GeTiYb (No. 129) by DFT (r2SCAN) -> ΔHf -0.69 eV per atom
B3CrO6 (No. 194) by r²SCAN+U -> ΔHf -2.51 eV per atom
Sc2BeC2 (I4/mmm) by DFT (PBE) -> ΔHf -0.38 eV per atom
ArF4Ni (No. 14) by r²SCAN+rVV10 -> ΔHf -1.31 eV per atom
AgBiSe4Sn2 (No. 8) by HSEsol -> ΔHf -0.35 eV per atom
Cl3CuRb (No. 60) by r²SCAN+rVV10 -> ΔHf -1.44 eV per atom
LaPt2Sn2 (No. 129) by DFT (r2SCAN) -> ΔHf -0.98 eV per atom
As2O3 (No. 4) by r²SCAN+D4 -> ΔHf -1.27 eV per atom; vs measured: As2O3 (phase not stated): formation enthalpy -154.1 kcal/mol (298 K)
Mn2RbScTe4 (No. 42) by r²SCAN+rVV10 -> ΔHf -0.84 eV per atom
CdCl6Pd (No. 148) by r²SCAN+rVV10 -> ΔHf -0.86 eV per atom
AsCrO4 (No. 109) by PBE+U -> ΔHf -1.84 eV per atom; vs measured: AsCrO4 (phase not stated): formation enthalpy -1062.1 kJ/mol (298.15 K)
Cl4Cu3 (No. 215) by DFT (r2SCAN) -> ΔHf -0.69 eV per atom
CaNiSi (No. 62), no spin by DFT (r2SCAN) -> ΔHf -0.52 eV per atom
o'-P2O5 (Pnma) by r²SCAN+rVV10 -> ΔHf -2.16 eV per atom; vs measured: P4O10 (hexagonal, R3c): formation enthalpy -2984 kJ/mol (single crystal, 298.15 K, relative to white phosphorus)
Sr2CaMoO6 (P21/c) by DFT (r2SCAN) -> ΔHf -2.93 eV per atom
FeBr2·2H2O (No. 12) by r²SCAN+U+rVV10 -> ΔHf -1.03 eV per atom